First-principles data

[PBEsol on HSE06 geometries] diamond-cubic Ge (Fd-3m), Bi on Ge's site next to a vacancy of Ge, at the measured lattice, charge -2, spin 1/2, about Cs symmetry, nucleus: Ge with 4 Ge at 2.45 to 2.46 Å, 4.26 Å from the atom with the most spin, mean of 2 alike (remark: probably depends on the cell's size; sensitive to the k-mesh; the isotropic part lacks core polarization): isotropic ⁷³Ge hyperfine coupling a = -3.58 MHz, axial ⁷³Ge hyperfine coupling b (A∥ = a + 2b) = -0.96 MHz
[r2SCAN on HSE06 geometries] α-quartz germanium dioxide (No. 152), Y(Ge)–N(O) pair, charge +1, spin 1/2, about C1 symmetry, nucleus: Ge with 3 O at 1.73 to 1.79 Å and 1 N at 1.89 Å, part of the defect, 1.89 Å from the atom with the most spin (remark: a lower, rearranged state exists; the isotropic part lacks core polarization): isotropic ⁷³Ge hyperfine coupling a = 20.4 MHz, axial ⁷³Ge hyperfine coupling b (A∥ = a + 2b) = 0.60 MHz